Simulation summary

1. VSeTe in P3m1: optB88-vdW N(E) within ~0.2 eV of EF 0.823 states/eV per atom, average band velocity magnitude at EF 1.785 10⁵ m/s, spin polarization P close to the Fermi level 50.41 %, maximum site-projected spin moment 1.096 μ_B